Computed values

Calculations on SiSn (P3m1) with PET-MAD-S 1.6 (machine-learned potential) yield a mean atomic volume of 27.4 Å3/atom.